Calculated properties

MACE-MPA-0 (machine-learned potential) predicts that InGa₅P₂Sb₄ (space group P3m1) (at 2 gigapascals) has an atomic volume of 27 A^3/atom.